Simulation summary

Nb migration along the fcc Ir Σ11 (113)[1-10] symmetric tilt GB was studied in DFT (PBEsol) (remark: the same calculation in r2SCAN missed its lab check), where its energy penalty for substitutional occupancy by Nb relative to its most stable state there equals 0.00 eV and its relative energy of the substitutional Nb–vacancy pair on Ir sites, referenced to the most stable Nb state there equals 1.46 eV. Within HSE06 on r2SCAN geometries, an O atom (bonded to 3 In and 1 Ga at 2.00 to 2.20 Å) in In-Ga-O in the amorphous phase (In:Ga at. ratio 2:1) (non-defective cell, melt-quench realization 6) (remark: such values missed their lab check; a learned potential made the glass) is found to have a ¹⁷O NMR quadrupolar coupling parameter C_Q of -1.86 MHz. Within ωB97X-D3(BJ), the transition state of the gas-phase reaction MoH2Cp2 + Si(NH2)(OSiH3)3 → MoH2(NH2)Cp + Si(OSiH3)3(cyclo[CHCHCHCHCH]) (singlet path; second reactant: a molecular model of an amino group on oxide; surface modeled: silicon oxynitride) (remark: another of the model's groups binds in the highest saddle, which may lie too low) is found to have a bond-breaking Mo···C distance of 2.65 Å, a MBO of the breaking Mo–C bond of 0.51, a bond-breaking Si···N distance of 1.84 Å, a MBO of the breaking Si–N bond of 0.95, a r(Mo–N) for the bond being formed of 2.20 Å and a Mayer bond order of the forming Mo-N bond of 0.55. An O atom (bonded to 2 In and 1 Ga; 2.30 Å from the defect) at interstitial H (charge +1; as a hydroxyl; nearest metals Ga at 2.3 Å, Ga at 2.6 Å, In at 2.7 Å, Zn at 3.2 Å and In at 3.2 Å) in amorphous In-Ga-Zn oxide (In:Ga:Zn = 4:1:1) was studied in LAK on r2SCAN geometries (remark: such values missed their lab check; a learned potential made the glass), where its ¹⁷O NMR quadrupolar coupling parameter C_Q equals 4.78 MHz.